With scalar-relativistic Hartree-Fock, we obtain for the I + W system (two neutral atoms in free space) (b = 0 trajectory on the lowest electronic state found, as a function of relative translational energy) (remark: not checked against measurements; lacks spin-orbit coupling, which matters here) an internuclear separation at closest approach for E = 1 eV of 2.160 angstrom, an internuclear separation at closest approach for E = 3 eV of 2.054 angstrom, an internuclear separation at closest approach for E = 10 eV of 1.851 angstrom, an internuclear separation at closest approach for E = 30 eV of 1.600 angstrom and an internuclear separation at closest approach for E = 100 eV of 1.292 angstrom. With scalar-relativistic MP2, we obtain for the Ga + Sr system (two neutral atoms in free space) (b = 0 trajectory on the lowest electronic state found, as a function of relative translational energy) (remark: not checked against measurements) an internuclear separation at closest approach for E = 1 eV of 2.354 angstrom, an internuclear separation at closest approach for E = 3 eV of 2.087 angstrom, an internuclear separation at closest approach for E = 10 eV of 1.729 angstrom, an internuclear separation at closest approach for E = 30 eV of 1.399 angstrom, an internuclear separation at closest approach for E = 100 eV of 1.081 angstrom and an internuclear separation at closest approach for E = 300 eV of 0.827 angstrom. Calculations on the Ne + Sc system (two neutral atoms in free space) (b = 0 trajectory on the lowest electronic state found, as a function of relative translational energy) with scalar-relativistic PBE0 (remark: not checked against measurements) yield an internuclear separation at closest approach for E = 1 eV of 1.924 angstrom, an internuclear separation at closest approach for E = 3 eV of 1.642 angstrom, an internuclear separation at closest approach for E = 10 eV of 1.371 angstrom, an internuclear separation at closest approach for E = 30 eV of 1.116 angstrom, an internuclear separation at closest approach for E = 100 eV of 0.811 angstrom and an internuclear separation at closest approach for E = 300 eV of 0.590 angstrom. Calculations on the Mo + Sn system (two neutral atoms in free space) (b = 0 trajectory on the lowest electronic state found, as a function of relative translational energy) with scalar-relativistic CCSD(T) (remark: not checked against measurements; less sure, as one determinant describes the pair poorly) yield an internuclear separation at closest approach for E = 30 eV of 1.514 angstrom. With scalar-relativistic MP2, we obtain for an isolated pair of neutral Y and I atoms (lowest electronic state found, head-on collision, by centre-of-mass energy) (remark: not checked against measurements) an internuclear separation at closest approach for E = 3000 eV of 0.4986 angstrom. With scalar-relativistic CCSD(T), we obtain for the Ga + Nb system (two neutral atoms in free space) (b = 0 trajectory on the lowest electronic state found, as a function of relative translational energy) (remark: not checked against measurements) an internuclear separation at closest approach for E = 30 eV of 1.360 angstrom, an internuclear separation at closest approach for E = 100 eV of 1.079 angstrom, an internuclear separation at closest approach for E = 300 eV of 0.833 angstrom and an internuclear separation at closest approach for E = 1000 eV of 0.612 angstrom. With scalar-relativistic PBE0, we obtain for an isolated pair of neutral Rh and Hf atoms (lowest electronic state found, head-on collision, by centre-of-mass energy) (remark: not checked against measurements; lacks spin-orbit coupling, which matters here) an internuclear separation at closest approach for E = 1 eV of 1.669 angstrom, an internuclear separation at closest approach for E = 3 eV of 1.625 angstrom, an internuclear separation at closest approach for E = 10 eV of 1.519 angstrom, an internuclear separation at closest approach for E = 30 eV of 1.364 angstrom and an internuclear separation at closest approach for E = 100 eV of 1.147 angstrom. Calculations on the Pd + Ag system (two neutral atoms in free space) (b = 0 trajectory on the lowest electronic state found, as a function of relative translational energy) with scalar-relativistic r2SCAN (remark: not checked against measurements) yield an internuclear separation at closest approach for E = 1 eV of 1.990 angstrom, an internuclear separation at closest approach for E = 3 eV of 1.879 angstrom, an internuclear separation at closest approach for E = 10 eV of 1.684 angstrom, an internuclear separation at closest approach for E = 30 eV of 1.461 angstrom, an internuclear separation at closest approach for E = 100 eV of 1.190 angstrom and an internuclear separation at closest approach for E = 300 eV of 0.937 angstrom. Calculations on the Ru + Hg system (two neutral atoms in free space) (b = 0 trajectory on the lowest electronic state found, as a function of relative translational energy) with scalar-relativistic Hartree-Fock (remark: not checked against measurements) yield an internuclear separation at closest approach for E = 1000 eV of 0.744 angstrom and an internuclear separation at closest approach for E = 3000 eV of 0.545 angstrom. Calculations on the N + Ta system (two neutral atoms in free space) (b = 0 trajectory on the lowest electronic state found, as a function of relative translational energy) with scalar-relativistic r2SCAN (remark: not checked against measurements; lacks spin-orbit coupling, which matters here) yield an internuclear separation at closest approach for E = 1 eV of 1.304 angstrom, an internuclear separation at closest approach for E = 3 eV of 1.270 angstrom, an internuclear separation at closest approach for E = 10 eV of 1.184 angstrom, an internuclear separation at closest approach for E = 30 eV of 1.045 angstrom and an internuclear separation at closest approach for E = 100 eV of 0.848 angstrom. Calculations on the Ti + Co system (two neutral atoms in free space) (b = 0 trajectory on the lowest electronic state found, as a function of relative translational energy) with scalar-relativistic MP2 (remark: not checked against measurements; less sure, as one determinant describes the pair poorly; far from CCSD(T), as second order isn't enough) yield an internuclear separation at closest approach for E = 1 eV of 1.289 angstrom, an internuclear separation at closest approach for E = 3 eV of 1.263 angstrom and an internuclear separation at closest approach for E = 10 eV of 1.192 angstrom. With scalar-relativistic Hartree-Fock, we obtain for the Be + B system (two neutral atoms in free space) (b = 0 trajectory on the lowest electronic state found, as a function of relative translational energy) (remark: not checked against measurements) an internuclear separation at closest approach for E = 1 eV of 1.383 angstrom, an internuclear separation at closest approach for E = 3 eV of 1.253 angstrom, an internuclear separation at closest approach for E = 10 eV of 1.037 angstrom, an internuclear separation at closest approach for E = 30 eV of 0.730 angstrom, an internuclear separation at closest approach for E = 100 eV of 0.4501 angstrom and an internuclear separation at closest approach for E = 300 eV of 0.2828 angstrom. With scalar-relativistic LDA, we obtain for an isolated pair of neutral B and Bi atoms (lowest electronic state found, head-on collision, by centre-of-mass energy) (remark: not checked against measurements; lacks spin-orbit coupling, which matters here) an internuclear separation at closest approach for E = 1 eV of 1.564 angstrom, an internuclear separation at closest approach for E = 3 eV of 1.494 angstrom, an internuclear separation at closest approach for E = 10 eV of 1.342 angstrom, an internuclear separation at closest approach for E = 30 eV of 1.135 angstrom and an internuclear separation at closest approach for E = 100 eV of 0.875 angstrom. Calculations on the Mg + Re system (two neutral atoms in free space) (b = 0 trajectory on the lowest electronic state found, as a function of relative translational energy) with scalar-relativistic MP2 (remark: not checked against measurements; lacks spin-orbit coupling, which matters here) yield an internuclear separation at closest approach for E = 3 eV of 1.994 angstrom, an internuclear separation at closest approach for E = 10 eV of 1.618 angstrom, an internuclear separation at closest approach for E = 30 eV of 1.311 angstrom and an internuclear separation at closest approach for E = 100 eV of 1.021 angstrom. With scalar-relativistic LDA, we obtain for the Ar + Ba system (two neutral atoms in free space) (b = 0 trajectory on the lowest electronic state found, as a function of relative translational energy) (remark: not checked against measurements) an internuclear separation at closest approach for E = 1 eV of 2.454 angstrom, an internuclear separation at closest approach for E = 3 eV of 2.174 angstrom, an internuclear separation at closest approach for E = 10 eV of 1.841 angstrom, an internuclear separation at closest approach for E = 30 eV of 1.519 angstrom, an internuclear separation at closest approach for E = 100 eV of 1.168 angstrom and an internuclear separation at closest approach for E = 300 eV of 0.867 angstrom. Calculations on an isolated pair of neutral F and K atoms (lowest electronic state found, head-on collision, by centre-of-mass energy) with scalar-relativistic Hartree-Fock (remark: not checked against measurements) yield an internuclear separation at closest approach for E = 1000 eV of 0.3668 angstrom and an internuclear separation at closest approach for E = 3000 eV of 0.2245 angstrom.